Formula, Symmetry, Method, K_0 [GPa], measured
2H-AlAuO2, -, r²SCAN, 195, -
GaCuPb2O4, P21/c, r²SCAN+U, 49, -
CuLaO2, P63/mmc, r²SCAN, 108, "CuLaO2 (delafossite, rhombohedral, R-3m): bulk modulus 154 GPa (powder, high-pressure XRD)"
La3Al, Pm-3m, r²SCAN+rVV10, 41, -
hR24-WB3, R-3m, r²SCAN, 300, -
ZrPtPb, F-43m, r²SCAN, 134, -
LiNbN2, Pnma, r²SCAN, 119, -
Ru4ThAs10P2, C2/m, GGA-PBEsol, 149, -
TlGeTe2, P21/c, r²SCAN+rVV10, 18, -
α-AlLiO2, R-3m, r²SCAN, 156, -
CaN4, Pnma, GGA-PBEsol, 60, -
In2Mg2SeS4, P-3m1, r²SCAN+rVV10, 43, -
AlScBr6, R3, r²SCAN+rVV10, 18, -
Pd3SeS2, P42/mmc, r²SCAN+rVV10, 107, -
full-Heusler GaTaRu2, -, r²SCAN, 263, -
OsRuSi3, Pbcn, r²SCAN, 228, -
Pd2LaO3, Pmmn, r²SCAN, 98, -
Al2ZnSiN4, P21, r²SCAN, 213, -
Be4B6O12Se, I-43m, r²SCAN, 204, -
Ga2ZnGeN4, I-42m, r²SCAN+rVV10, 196, -
Be31ZnO32, P3m1, r²SCAN, 222, -
PdLi2H4, I4/mmm, GGA-PBEsol, 62, -
CrMoP4, Cm, r²SCAN, 180, -
chalcopyrite AlCuTe2, -, r²SCAN, 56, -